Simulation summary

SrNiTeO6 (space group P312), +3.6% biaxial strain in the (0001) plane, other dimensions held
functional: DD-RSH-CAM+SOC
calculated band gap: 4.25 eV

BaCaSnO4 (space group Cmcm)
functional: optB88-vdW
calculated band gap: 2.86 eV

wurtzite-stannite Cu2CdSiSe4
functional: HSE06
remark: without LO-TO splitting
top optical phonon: 428 cm⁻¹

Zn3SeTe2 (space group P3m1)
functional: PET-OMat-S (machine-learned potential)
shear modulus (Hill average): 21.98 GPa
Young's modulus (Hill average): 56.65 GPa
elastic constant C11: 78.98 GPa
elastic constant C12: 30.07 GPa
elastic constant C13: 24.11 GPa
elastic constant C33: 87.99 GPa